## Ni2PdFe (R3m), -2% [0001] uniaxial strain
r2SCAN meta-GGA results
D(E) averaged from about 0.2 eV below to about 0.2 eV above EF: 1.002 states/eV per atom
Fermi velocity averaged over the Fermi surface: 3.144 10⁵ m/s
DOS spin polarization near EF: -72.20 %
largest on-site spin moment: 3.045 μB
E(ε) − E(0): 4.549 meV/atom
uniaxial stress σ (positive in tension): -5.625 GPa

## NiNbSi (F-43m), (111) biaxial strain, ε = -0.75%
GGA-PBE results
D(E) averaged from about 0.2 eV below to about 0.2 eV above EF: 0.950 states/eV per atom
Fermi velocity averaged over the Fermi surface: 3.089 10⁵ m/s
E(ε) − E(0): 1.526 meV/atom
mean biaxial stress (tension positive): -2.186 GPa

## Au2LaSi2 (I4/mmm), at the lattice parameters of LaCu2Si2
GGA-PBE results
D(E) averaged from about 0.2 eV below to about 0.2 eV above EF: 0.252 states/eV per atom

## CuCo3 (Cmmm)
GGA-PBE results
D(E) averaged from about 0.2 eV below to about 0.2 eV above EF: 1.186 states/eV per atom
Fermi velocity averaged over the Fermi surface: 2.608 10⁵ m/s
DOS spin polarization near EF: -72.93 %
largest on-site spin moment: 1.668 μB

## beta′-AgMg
LAK results
D(E) averaged from about 0.2 eV below to about 0.2 eV above EF: 0.273 states/eV per atom
Fermi velocity averaged over the Fermi surface: 13.55 10⁵ m/s

## Al3YTe4 (I422), at the lattice parameters of YIn3Te4
r2SCAN+rVV10 results
D(E) averaged from about 0.2 eV below to about 0.2 eV above EF: 0.680 states/eV per atom

## Cr3Si-type PtTi3, +3% [111] uniaxial strain, lateral dimensions fixed
GGA-PBE results
D(E) averaged from about 0.2 eV below to about 0.2 eV above EF: 1.278 states/eV per atom
E(ε) − E(0): 8.810 meV/atom
uniaxial stress σ (positive in tension): 6.249 GPa

## CdSiSeTe2 (R3m), (0001) biaxial strain, ε = -3.6%
r2SCAN+rVV10 results
remark: doubtful: the k-mesh, or the interpolation on it, may be too coarse
D(E) averaged from about 0.2 eV below to about 0.2 eV above EF: 0.407 states/eV per atom

## tungsten (P6_3/mmc)
r2SCAN meta-GGA results
D(E) averaged from about 0.2 eV below to about 0.2 eV above EF: 0.861 states/eV per atom

## PbRuSr2O6 (I4/m)
DFT-LDA results
D(E) averaged from about 0.2 eV below to about 0.2 eV above EF: 0.334 states/eV per atom
DOS spin polarization near EF: -81.02 %
largest on-site spin moment: 1.477 μB

## SiGe2C (P-4m2), +1.5% uniaxial strain along [100]
optB88-vdW results
D(E) averaged from about 0.2 eV below to about 0.2 eV above EF: 0.063 states/eV per atom
E(ε) − E(0): 2.010 meV/atom
uniaxial stress σ (positive in tension): 2.454 GPa

## ZnFeO2 (P-6m2), at the lattice parameters of MnZnO2
r2SCAN meta-GGA results
D(E) averaged from about 0.2 eV below to about 0.2 eV above EF: 0.788 states/eV per atom
Fermi velocity averaged over the Fermi surface: 1.632 10⁵ m/s
DOS spin polarization near EF: -96.20 %
largest on-site spin moment: 3.693 μB

## CSi3 (P-4m2)
rSCAN results
D(E) averaged from about 0.2 eV below to about 0.2 eV above EF: 0.073 states/eV per atom

## hcp V (P63/mmc)
GGA-PBE results
D(E) averaged from about 0.2 eV below to about 0.2 eV above EF: 1.779 states/eV per atom

## Ti4TaC5 (R-3m)
GGA-PBE results
D(E) averaged from about 0.2 eV below to about 0.2 eV above EF: 0.218 states/eV per atom

## ordered Sn0.25Si0.25Ge0.5 (P2)
GGA-PBE results
D(E) averaged from about 0.2 eV below to about 0.2 eV above EF: 0.435 states/eV per atom
Fermi velocity averaged over the Fermi surface: 10.02 10⁵ m/s